Simulation summary

## Sr2Pd3GaGe4 (space group P-4m2)
DFT (r2SCAN) results
resistivity–mean free path product along the worst axis: 30.3 ×10⁻¹⁶ Ω m²

## Sn3Zn6Y2 (space group P-62m)
DFT (r2SCAN) results
resistivity–mean free path product along the worst axis: 43.0 ×10⁻¹⁶ Ω m²

## In9Zn2Ba (space group P6/mmm)
DFT (r2SCAN) results
resistivity–mean free path product along the worst axis: 15.1 ×10⁻¹⁶ Ω m²

## In2CrF4 (space group P2/m)
r2SCAN+U+rVV10 results
resistivity–mean free path product along the worst axis: 877 ×10⁻¹⁶ Ω m²

## Bi2AlBa (space group P4/nmm)
r2SCAN+rVV10 results
resistivity–mean free path product along the worst axis: 66.4 ×10⁻¹⁶ Ω m²

## TiPt6Zn5 (space group C2/m)
DFT (r2SCAN) results
resistivity–mean free path product along the worst axis: 25.0 ×10⁻¹⁶ Ω m²

## Au15Pt (space group P-6m2)
DFT (r2SCAN) results
resistivity–mean free path product along the worst axis: 10.7 ×10⁻¹⁶ Ω m²

## La5Sn3O (space group I4/mcm)
DFT (r2SCAN) results
resistivity–mean free path product along the worst axis: 102 ×10⁻¹⁶ Ω m²
transport spin polarization: 45 %

## Al3GaLa2 (space group Fmmm)
DFT (r2SCAN) results
resistivity–mean free path product along the worst axis: 26.8 ×10⁻¹⁶ Ω m²

## CoHo6Te2 (space group P-62m)
r2SCAN+rVV10 results
resistivity–mean free path product along the worst axis: 42.7 ×10⁻¹⁶ Ω m²
transport spin polarization: 33 %

## Ga2Au2CaBa (space group P-3m1)
DFT (r2SCAN) results
resistivity–mean free path product along the worst axis: 98.7 ×10⁻¹⁶ Ω m²

## Mn2LaSi2 (space group I4/mmm)
DFT (r2SCAN) results
resistivity–mean free path product along the worst axis: 27.2 ×10⁻¹⁶ Ω m²

## CrPd4Au (space group C2/m)
DFT (r2SCAN) results
resistivity–mean free path product along the worst axis: 16.4 ×10⁻¹⁶ Ω m²

## PdMg (space group P4/mmm)
DFT (r2SCAN) results
resistivity–mean free path product along the worst axis: 13.8 ×10⁻¹⁶ Ω m²

## Sr2Ir3Sn (space group R-3m)
DFT (r2SCAN) results
resistivity–mean free path product along the worst axis: 17.9 ×10⁻¹⁶ Ω m²

## LaNiIn (space group P-62m)
DFT (r2SCAN) results
resistivity–mean free path product along the worst axis: 22.9 ×10⁻¹⁶ Ω m²

## GeV4Se8 (space group I-4m2)
DFT (r2SCAN) results
resistivity–mean free path product along the worst axis: 156 ×10⁻¹⁶ Ω m²
transport spin polarization: -77 %

## GaZn2RhSc4 (space group R-3m)
DFT (r2SCAN) results
resistivity–mean free path product along the worst axis: 19.3 ×10⁻¹⁶ Ω m²

## Ga2Cu2PtLa (space group Cmmm)
DFT (r2SCAN) results
resistivity–mean free path product along the worst axis: 13.2 ×10⁻¹⁶ Ω m²

## hafnium digermanide (HfGe2) (space group Fddd)
DFT (r2SCAN) results
resistivity–mean free path product along the worst axis: 14.3 ×10⁻¹⁶ Ω m²

## Rh5Ti2Hf (space group Pbam)
DFT (r2SCAN) results
resistivity–mean free path product along the worst axis: 26.0 ×10⁻¹⁶ Ω m²

## BiCu2BaSb (space group P4/nmm)
r2SCAN+rVV10 results
resistivity–mean free path product along the worst axis: 59.9 ×10⁻¹⁶ Ω m²

## TiZr2C3 (space group P-3m1)
DFT (r2SCAN) results
resistivity–mean free path product along the worst axis: 29.5 ×10⁻¹⁶ Ω m²

## HfIrZn11 (space group C2/m)
DFT (r2SCAN) results
resistivity–mean free path product along the worst axis: 20.0 ×10⁻¹⁶ Ω m²

## SnAg2YS4 (space group I-4m2)
DFT (r2SCAN) results
resistivity–mean free path product along the worst axis: 118 ×10⁻¹⁶ Ω m²

## Zn2AuCu2 (space group P4/mbm)
DFT (r2SCAN) results
resistivity–mean free path product along the worst axis: 12.5 ×10⁻¹⁶ Ω m²

## Sn3CaBa (space group Cmcm)
DFT (r2SCAN) results
resistivity–mean free path product along the worst axis: 95.5 ×10⁻¹⁶ Ω m²

## NiCoFeTi (space group Pmmm)
DFT (r2SCAN) results
resistivity–mean free path product along the worst axis: 14.2 ×10⁻¹⁶ Ω m²
transport spin polarization: -45 %

## GaMg3Ba (space group P21/m)
DFT (r2SCAN) results
resistivity–mean free path product along the worst axis: 50.4 ×10⁻¹⁶ Ω m²

## PtRh4B2 (space group Ima2)
DFT (r2SCAN) results
resistivity–mean free path product along the worst axis: 13.0 ×10⁻¹⁶ Ω m²

## MgSc5Sb6 (space group C2/m)
r2SCAN+rVV10 results
resistivity–mean free path product along the worst axis: 41.2 ×10⁻¹⁶ Ω m²

## Ti5MoZn4 (space group P4/mmm)
DFT (r2SCAN) results
resistivity–mean free path product along the worst axis: 52.4 ×10⁻¹⁶ Ω m²